The (311̄) face of CaY₇Ag₂GeSi₆As₃ (#8) was studied in r2SCAN meta-GGA, where its surface energy equals 1.09 J/m2.
Within r2SCAN meta-GGA, the (12̄0) face of Zn₂Sc₃In₅Sn₂O₁₈ (#2) (remark: may be polar) is found to have a surface energy of 1.21 J/m2.
The (100) face of Ti₂(CN₂)N₂ (#71) was studied in r2SCAN meta-GGA, where its surface energy equals 0.66 J/m2.
The (310) surface of K2PdAs2 (Cmcm) was studied in r2SCAN+rVV10, where its surface energy equals 0.33 J/m2.
The (211) face of Ca₂LaYGa₂O₈ (#26) was studied in r2SCAN meta-GGA, where its surface energy equals 1.14 J/m2.
The (101) face of Tl₉GaTi₃O₁₂ (#6) was studied in r2SCAN meta-GGA, where its surface energy equals 0.16 J/m2.
The (101) face of Sc₂GaAs (#63) was studied in r2SCAN meta-GGA, where its surface energy equals 1.00 J/m2.
The (110) face of HfZr₂Ni₂ (#127) (spin polarization neglected) was studied in r2SCAN meta-GGA, where its surface energy equals 2.03 J/m2.
The (01-12) surface of AgAu5 (R32) was studied in r2SCAN meta-GGA, where its surface energy equals 1.04 J/m2.
The (001) face of CuSb (#51) was studied in r2SCAN meta-GGA, where its surface energy equals 0.07 J/m2.
Within r2SCAN meta-GGA, the (011) face of rhodium aluminide (RhAl) (#62) is found to have a surface energy of 1.68 J/m2.
The (111) face of TaCoB (#62) was studied in r2SCAN meta-GGA, where its surface energy equals 3.39 J/m2.